Simulation summary

- θ-aluminum(III) oxide, Al monovacancy, charge -1, spin 1, on the Al site with 4 O at a mean 1.77 Å, about C2h symmetry, nucleus: Al with 4 O at 1.75 to 1.80 Å, 4.33 Å from the atom with the most spin, mean of 4 alike: HSE (remark: the isotropic part lacks core polarization) aluminum-27 A-tensor principal value closest to zero 0.16 MHz, aluminum-27 A-tensor principal value ranked second by magnitude 0.17 MHz, principal ²⁷Al hyperfine coupling of largest magnitude 0.61 MHz